First-principles data

RbBe4As2P [C2/m] | r2SCAN | mixing enthalpy with respect to R-3m RbBe4P3 and R-3m RbBe4As3: 9.702 meV per atom
cesium lead triiodide (CsPbI3) [Cmcm] | HSE12s | calculated band-gap energy: 3.06 eV
BiAgCs2I4Br2 [I4/mmm] | PBEsol | effective mass of electrons: 0.22 m0
Co3Si (cobalt silicide) [P63/mmc], Ti_Si defect, substitution level 1/6 | PET-OMat-S (machine-learned potential) | substitutional energy: 0.18 eV
Zn3Mo2O9 (zinc molybdenum oxide) [P21/m], substitutional vanadium on the zinc site (site 2 of 3), substitution level 1/6 | r2SCAN | lattice parameter a: 7.777 Å | b lattice parameter: 7.066 Å | lattice constant c: 8.560 Å | average distance from the dopant site to its 5 nearest neighbors: 2.012 Å | ΔV_atom/V_atom: 0.910 %
La3AgAl3Ge2 [P-62m], (10-10) surface, 6.3 Å film | r2SCAN | work function Φ: 2.52 eV
Fe-Ir-Rh compound FeIr2Rh [I-4m2], (100) facet, thickness t = 7.5 Å | r2SCAN | electronic density of states near the Fermi level (within about 0.2 eV): 0.974 states/eV per atom | electron spin polarization in an energy window around E_F: -5.07 % | largest atomic spin magnetic moment: 3.341 μB
Pt-Cu-Al compound PtCu2Al [F-43m], (110) facet, thickness t = 8.4 Å | EAM (force field) | surface energy σ: 1.60 J m⁻²
Ba2In2Bi2P (barium indium bismuth phosphide) [C2/m], (010) facet, thickness t = 8.6 Å | HSE06 | work function Φ: 3.75 eV
TiHfTaSe6 (titanium hafnium tantalum selenide) [P3m1], V_Se^0 defect (site 4 of 6), 36 atoms/cell | r2SCAN+D3(BJ) | mean radial displacement of the defect's first coordination shell (positive outward): 0.398 Å | largest host-atom relaxation distance: 0.452 Å
Ru-Co-Ni-Al compound Ru2CoNi2Al5 [P4mm] | MACE-MPA-0 (machine-learned potential) | formation enthalpy: -0.66 eV per atom
Mn5Si3-type pentaniobium trisilicide, Ge_Si defect, substitution level 1/12 | PBEsol | electronic density of states near the Fermi level (within about 0.4 eV): 0.663 states/eV per atom